First-principles data

With HSE06 on r2SCAN geometries, we obtain for an O atom (bonded to 1 Ga and 2 Zn; 3.24 Å from the defect) at interstitial H (charge +1; as a hydroxyl; nearest metals Zn at 2.4 Å, In at 2.5 Å, Zn at 2.5 Å, In at 2.6 Å and Zn at 2.7 Å) in amorphous indium gallium zinc oxide with an atomic ratio of In:Ga:Zn = 1:1:4 (remark: such values missed their lab check; a learned potential made the glass; includes a lasting rearrangement of the glass) a quadrupole coupling C_Q of ¹⁷O of 4.86 MHz.

With ωB97M-V/SMD//B3LYP-D4, we obtain for aqueous-phase scission of the hafnium–oxygen bond in Hf(OH)$_{3}$-OHf(OH)$_{3}$ (a molecular model for HfO$_{2}$) by H$_{3}$PO$_{4}$ (microsolvated by 3 additional H2O, etchant at 1 M, associative route (new group binds the metal first), not the lowest identified) (remark: this method missed its lab check; the metal has fewer neighbors than in many solids, so may react far more easily than its film; the metal may hold too few waters; ωB97M-V's barriers on metals are below measured ones; forms with a further bridge, which can be much lower, were left out) a Gibbs energy barrier at 25 °C (largest rise from the reactants or any minimum reached first) of 64.1 kJ/mol.

With PBEsol + defect scattering theory, we obtain for the complex formed by an interstitial O atom and an Al vacancy (O$_\text{i}$–V$_\text{Al}$) in Cu$_{2}$Al$_{3}$ intermetallic (P$\bar{3}$m1, No. 164) (Al vacancy on the 2d site) (remark: not checked against measurements; only metastable, as the same atoms are lower as a pair) a residual resistivity in the dilute limit (averaged over directions) of 28.6 μΩ cm per at.%.

Calculations on a substitutional Y impurity at the Zr site (Y$_\text{Zr}$) in zircon-type O$_{4}$SiZr (charge +1, spin 1, about C1 symmetry, nucleus: Si with 4 O at 1.60 to 1.66 Å, 3.54 Å from the atom with the most spin) with PBEsol on HSE06 geometries yield a net spin on the atom (in its Voronoi cell) of -0.005 electrons.

With LAK on r2SCAN geometries, we obtain for an O atom (bonded to 2 In and 1 Ga at 1.88 to 2.20 Å) in amorphous indium gallium oxide with an atomic In:Ga ratio of 1:5 (non-defective cell, melt-quench realization 6) (remark: such values missed their lab check; a learned potential made the glass) a quadrupole coupling C_Q of ¹⁷O of 5.82 MHz.

Calculations on bulk GaN (P63mc) in which chlorine occupies 2.78% of the nitrogen positions (impurity density 1.2×10²¹ cm⁻³) (periodically repeated neutral dopants, lattice constants fixed at the undoped r2SCAN values, no SOC) with LAK on r2SCAN geometries (remark: not checked against measurements) yield a band velocity relative to the undoped band's (corrected for the array's band folding, at the Fermi surface) of 0.93, a spectral weight kept by the unfolded band (at the Fermi surface) of 80 %, a share of the band on Cl (at the Fermi surface) of 0.7 % and a share of the band on the replaced atom before doping (at the Fermi surface) of 1.7 %.

Calculations on a substitutional W impurity at the Hf site (W$_\text{Hf}$) in hafnium zirconium oxide (HfZrO$_{4}$) (Pc, No. 7) (polar orthorhombic phase, Hf and Zr in alternate (001) planes, charge +1, spin 1/2, about C1 symmetry, nucleus: Zr with 7 O at 2.02 to 2.27 Å, 3.42 Å from the atom with the most spin) with r2SCAN on HSE06 geometries (remark: hardly checked against measurements for such a metal; the isotropic part lacks core polarization; in a test radical the isotropic part was over 25% off the all-electron value) yield an axial ⁹¹Zr hyperfine coupling b (A∥ = a + 2b) of -0.66 MHz.

Calculations on an O atom (bonded to 4 Zn; 3.17 Å from the defect) at interstitial H (charge -1; as H on metal; nearest metals Zn at 1.7 Å, Zn at 1.8 Å, Zn at 2.4 Å, Zn at 3.0 Å and Zn at 3.3 Å) in amorphous In-Zn oxide (In:Zn = 1:3) with r2SCAN (remark: not checked against measurements; a learned potential made the glass; it may ionize in a larger cell; usually not the lowest form at this charge; without the cell's charged background, about 0.2 eV higher per unit of positive charge; with the core hole its sign may differ) yield an initial-state O 1s binding-energy shift (relative to its element's mean in the defect-free film) of -0.15 eV and an initial-state O 1s binding-energy shift (relative to the same atom without the defect) of 0.10 eV.

Calculations on the complex formed by a substitutional F impurity at the O site and a substitutional Hf impurity at the Y site (F$_\text{O}$–Hf$_\text{Y}$) in bixbyite O$_{3}$Y$_{2}$ (charge -1, spin 1/2, on the Y site with 6 O at a mean 2.28 Å, about C1 symmetry, nucleus: Y with 6 O at 2.24 to 2.38 Å, 3.71 Å from the atom with the most spin) with DD-PBE0 on HSE06 geometries yield a net spin on the atom (in its Voronoi cell) of 0.133 electrons.

Calculations on the reaction AlH3(N(CH3)3)* → AlH3* + N(CH3)3* on Al/Sc-terminated Al3Sc(111) precovered with 3.0 (Cp) per nm² (surface cell area 2.03 nm²) with harmonic transition-state theory on r2SCAN+rVV10//rev-vdW-DF2 (remark: the same calculation in rev-vdW-DF2 missed its lab check on clean surfaces' barriers; the surface itself rearranges; may include a further rebuilding of the surface; no saddle was found on the path; may be too fast, as any rise to the separated fragments isn't counted) yield a log10 of the forward rate constant in s⁻¹ (200 °C) of 7.1, a log10 of the forward rate constant in s⁻¹ (300 °C) of 8.3 and a log10 of the forward rate constant in s⁻¹ (400 °C) of 9.2.

With r2SCAN on HSE06 geometries, we obtain for the complex formed by a substitutional Ca impurity at the Ga site and a substitutional Ge impurity at the Ga site (Ca$_\text{Ga}$–Ge$_\text{Ga}$) in gallium nitride (GaN) (charge +1, spin 1/2, about C1 symmetry, nucleus: Ge with 4 N at 1.83 to 1.89 Å, part of the defect, 4.92 Å from the atom with the most spin) (remark: the isotropic part lacks core polarization) an isotropic ⁷³Ge hyperfine coupling a of 0.20 MHz and an axial ⁷³Ge hyperfine coupling b (A∥ = a + 2b) of -0.02 MHz.

Calculations on CH$_{2}$C(O)O adsorbed on the Ir(100) surface with RPBE//rev-vdW-DF2 (remark: the same calculation in rev-vdW-DF2 missed its lab check) yield a formation energy (against CH4(g), H2O(g) and H2(g)) of 3.21 eV.

Calculations on Mg3 cluster on Mo(110) (minimum-energy surface-parallel geometry) with r2SCAN+rVV10 yield a shortest Mg-Mg distance within the cluster of 3.21 Å, a shortest distance to a surface Mo atom of 2.75 Å, a net Bader charge on the cluster of 3.24 e, a net Hirshfeld spin moment on the cluster of 0.0 μB and an adhesion energy against the free cluster frozen in this shape (positive if bound) of 6.87 eV.

With r2SCAN+rVV10, we obtain for RuO$_{4}$ on Si(111) whose top Si atoms each carry one Cl (associative (non-dissociative) adsorption at 0.87 nm⁻²) (remark: at best metastable, as a reacted form is lower in r2SCAN+rVV10) a deformation energy of the surface of 0.00 eV, a deformation energy of the adsorbate of 0.00 eV, an interaction energy of the deformed adsorbate and surface of -0.27 eV, a nonlocal dispersion term of the adsorption energy of -0.18 eV, a zero-point energy change on adsorption of 0.01 eV and a highest harmonic wavenumber of the adsorbate of 986 cm-1.

Calculations on K on Mo's site in 2H-MoSe2 (P63/mmc) with r2SCAN+rVV10 yield a Bader charge of the K atom (defect charge +1) of 0.67 e, a Bader charge of the K atom (defect charge 0) of 0.65 e, a Bader charge of the K atom (defect charge -1) of 0.63 e and a Bader charge of the K atom (defect charge -2) of 0.62 e.

With r2SCAN on HSE06 geometries, we obtain for the complex formed by a substitutional N impurity at the O site and a substitutional Sr impurity at the Hf site (N$_\text{O}$–Sr$_\text{Hf}$) in polar orthorhombic HfO$_{2}$ (Pca2$_{1}$, No. 29) (charge 0, spin 1/2, on the O site with 3 Hf at a mean 2.10 Å, about C1 symmetry, nucleus: O with 3 Hf at 2.06 to 2.15 Å, 2.65 Å from the atom with the most spin) (remark: the electron may be partly the host's own; in a test radical the isotropic part was over 25% off the all-electron value) an isotropic ¹⁷O hyperfine coupling a of -14.3 MHz and an axial ¹⁷O hyperfine coupling b (A∥ = a + 2b) of -6.22 MHz.